Calculated properties

Task: estimate the HSE06 hybrid DFT result for MnAl (space group Pm-3m) (+2.4% biaxial strain in the (001) plane, other dimensions held).
Answer: computed E$_{gap}$ 0.00 eV

Task: estimate the DFT (PBEsol) result for Sr$_{2}$RuAgZn$_{6}$ (space group C2/m, monoclinic).
Answer: density of states within about 0.2 eV of the Fermi energy 0.480 states/eV per atom

Q: What does SCAN+rVV10 give for AuAg$_{2}$SnBi (space group P3m1, trigonal)?
A: The density of states within about 0.2 eV of the Fermi energy is 0.416 states/eV per atom.

Q: What does r2SCAN meta-GGA give for In$_{5}$P$_{3}$Sb$_{2}$ (space group Imm2, orthorhombic) (ε$_{biax}$ = +1.5% in the (001) plane)?
A: The V/N is 29.6 Å^3/atom.